Simulation summary

formula	system	method	remark	intrinsic-atomic-orbital (IAO) charge of As (ground state) [e]
Al₂O₃/As-terminated In₀.₅Ga₀.₅As(001)	As atom (bonded to 1 H at 1.52 Å, 1 Ga at 2.50 Å and 1 In at 2.65 Å; bonded to the added H; 0.8 Å into the In0.5Ga0.5As from the interface) at a regular As-As bond with added 2 H (charge 0; 1.2 Å into the In0.5Ga0.5As from the interface) in a stack	HSE06 hybrid DFT	one small model of the interface; the alloy is an ordered stand-in; atoms move off their sites	-0.16